DFT results

- Na5AsSe4Br2 [Amm2, #38]: an independent-particle absorption spectrum (r2SCAN, shifted to HSE06's gap) computed optical absorption edge minus bandgap 0.58 eV, birefringence at a wavelength of 589 nm 0.091, RI at 589 nm 2.10
- BaZn2O3 [Immm, #71], gap: HSE06, wavelength: 589, thickness: 500: an independent-particle absorption spectrum (r2SCAN, shifted to HSE06's gap) computed optical absorption edge minus bandgap 0.60 eV, RI at 589 nm 2.05, birefringence at a wavelength of 589 nm 0.009
- Cd2SiO4 [Pnma, #62], gap: HSE06, wavelength: 420, thickness: 500: an independent-particle absorption spectrum (r2SCAN, shifted to HSE06's gap) computed optical absorption edge minus bandgap 0.77 eV, RI at 420 nm 1.77, birefringence at a wavelength of 420 nm 0.037 [measured: Cd2SiO4 (Fddd): size of the birefringence = 0.014 (at 589 nm)]
- ordered Ga0.5Al0.5N [Pna2_1, #33]: an independent-particle absorption spectrum (r2SCAN+rVV10, shifted to HSE06's gap) computed optical absorption edge minus bandgap 0.04 eV, birefringence at a wavelength of 589 nm 0.035, RI at 589 nm 2.15
- Sb4Te3Se3 [Pmc21]: an independent-particle absorption spectrum (r2SCAN, shifted to HSE06's gap) computed optical absorption edge minus bandgap 0.32 eV, birefringence at a wavelength of 589 nm 1.493, RI at 589 nm 5.78
- Y2Ti2O5S2 [I4/mmm]: an independent-particle absorption spectrum (r2SCAN, shifted to HSE06's gap) computed optical absorption edge minus bandgap 0.84 eV, birefringence at a wavelength of 589 nm 0.059, RI at 589 nm 2.50
- Ag2ZnGeTe4 [I-4], gap: own, wavelength: 589, thickness: 500: r²SCAN computed optical absorption edge minus bandgap 0.14 eV, computed Kane energy at the minimum direct band gap 2.61 eV, RI at 589 nm 2.91, birefringence at a wavelength of 589 nm 0.211
- orthorhombic perovskite BiInO3 [Pna2_1, #33], gap: own, wavelength: 589, thickness: 500: r²SCAN computed optical absorption edge minus bandgap 0.14 eV, RI at 589 nm 2.34, birefringence at a wavelength of 589 nm 0.074
- RbLiBeTe2 [Cmme, #67], gap: HSE06, wavelength: 589, thickness: 500: an independent-particle absorption spectrum (r2SCAN+rVV10, shifted to HSE06's gap) computed optical absorption edge minus bandgap 0.62 eV, RI at 589 nm 2.39, birefringence at a wavelength of 589 nm 0.082
- Cu5V2O10 [P2_1/c, #14], gap: HSE06, wavelength: 589, thickness: 30: an independent-particle absorption spectrum (r2SCAN+U, shifted to HSE06's gap) computed optical absorption edge minus bandgap 0.13 eV, RI at 589 nm 2.35, birefringence at a wavelength of 589 nm 0.130
- SnTe [Pnma, #62], gap: HSE06, wavelength: 589, thickness: 500: an independent-particle absorption spectrum (r2SCAN+rVV10, shifted to HSE06's gap) computed optical absorption edge minus bandgap 0.69 eV, RI at 589 nm 5.71, birefringence at a wavelength of 589 nm 0.690 [measured: SnTe (Fm-3m): refractive index = 6.5 (at 1000 nm, 298 K)]
- Y3VO6 [R-3]: an independent-particle absorption spectrum (r2SCAN, shifted to HSE06's gap) computed optical absorption edge minus bandgap 0.03 eV, birefringence at a wavelength of 589 nm 0.026, RI at 589 nm 1.93
- Sr2ZnGe2O7 melilite: an independent-particle absorption spectrum (r2SCAN, shifted to HSE06's gap) computed optical absorption edge minus bandgap 0.05 eV, birefringence at a wavelength of 589 nm 0.036, RI at 589 nm 1.73
- ordered Ba0.25Sr0.75TiO3 [P4/mmm, #123], gap: own, wavelength: 589, thickness: 500: r²SCAN computed optical absorption edge minus bandgap 0.33 eV, computed Kane energy at the minimum direct band gap 0.00 eV, RI at 589 nm 2.38, birefringence at a wavelength of 589 nm 0.002
- Ag2SnSeS2 [Cc, #9], gap: HSE06, wavelength: 589, thickness: 500: an independent-particle absorption spectrum (r2SCAN, shifted to HSE06's gap) computed optical absorption edge minus bandgap 0.04 eV, RI at 589 nm 2.97, birefringence at a wavelength of 589 nm 0.286
- Ca5Sn2As6 [Pbam, #55]: an independent-particle absorption spectrum (r2SCAN, shifted to r2SCAN+rVV10's gap) computed optical absorption edge minus bandgap 0.29 eV